Formula & Case & Method & Remark & Smallest interatomic distance between non-bonded adsorbate F and surface Ti atoms [angstrom] & Largest change in d(C–F) from the free to the adsorbed molecule [angstrom] \\
\hline
CF4 adsorbed on fluorinated rutile TiO2(110), with 5.2 terminal F and 5.2 bridging F per nm² & coverage 0.87 per nm², intact & r2SCAN+rVV10 & the surface is metastable, as it has a lower form & 3.66 & -0.003 \\